DFT results

Calculations on EtSH adsorbed on Si(111), with one OH on each top Si atom (molecular adsorbate, areal density 0.87 nm⁻²) with r²SCAN+rVV10 (remark: an idealized termination) yield a net Bader charge of the adsorbate of 0.05 e and a VL shift upon adsorption of 0.05 eV.